## zinc silicate in I4̄2m, No. 121
DFT (PBEsol) results
orientationally averaged effective hole mass (harmonic average): 1.751 mₑ
Voigt–Reuss–Hill shear modulus: 35.58 GPa
isotropic Young's modulus in the Voigt–Reuss–Hill (VRH) scheme: 96.14 GPa
elastic modulus C11: 138.5 GPa
elastic modulus C12: 87.47 GPa

## AgORb₅STe in P4mm, No. 99
SevenNet-l3i5 (machine-learned potential) results
elastic modulus C44: 0.60 GPa
polycrystalline Poisson's ratio ν (Hill average): 0.411

## CuH₂Hf₂ in I4/mmm, No. 139
DFT-LDA results
volume per atom: 11.4 A^3/atom

## HgPb₂Se₆Sn₃ in C2/m, No. 12
HSE06 hybrid DFT results
volume per atom: 28.2 A^3/atom

## tetragonal scheelite BiVO4 in I41/a, +2% biaxial strain in the (001) plane
r2SCAN meta-GGA results
static εr: 127.2
experiment: unstrained BiVO4 (monoclinic scheelite): static permittivity 68 (ceramic, at microwave frequency)

## Cu₃Mg₃S₄Te₂ in P3m1, No. 156, pressurized to 2 GPa
r2SCAN meta-GGA results
minimum optical phonon frequency ω_min at the Γ point (imaginary modes negative): 10.36 cm⁻¹

## molybdenum triboride in C2/m, No. 12
r2SCAN meta-GGA results
enthalpy of formation: -0.23 eV per atom

## Mo2Ru3Ag2Rh in Amm2
r2SCAN meta-GGA results
N(E) within ~0.2 eV of EF: 0.691 states/eV per atom

## ordered SiSe₁.₅S₀.₅ in C2, No. 5
r2SCAN meta-GGA results
volume per atom: 25.4 A^3/atom

## magnesium telluride in R3̄m, No. 166, uniaxially strained by -2% along [112̄0]
r2SCAN+D4 results
strain energy Es: 1.586 meV/atom
stress along the uniaxial loading direction (positive for tension): -0.764 GPa

## Al2Se3 in I41md
r2SCAN meta-GGA results
computed bandgap: 3.11 eV
experiment: Al2Se3 (α): band gap 3.1 eV

## Hf₂NTl in P6₃/mmc, No. 194
DFT (PBEsol) results
minimum optical phonon frequency ω_min at the Γ point (imaginary modes negative): 43.42 cm⁻¹

## AsAuSi in R3m, No. 160, uniaxially strained by +1.5% along [112̄0]
DD-RSH-CAM results
computed bandgap: 1.18 eV

## O₆Si₂Ti in P3̄1m, No. 162
MACE-MPA-0 (machine-learned potential) results
enthalpy of formation: -2.88 eV per atom

## Bi₃O₄Se₂Y in Amm2, No. 38, under biaxial strain of +0.5% in the (001) plane
r2SCAN meta-GGA results
volume per atom: 18.5 A^3/atom

## ordered Cs₁.₅K₀.₅AgP in Pm, No. 6
vdW-DF results
computed direct band gap: 1.020 eV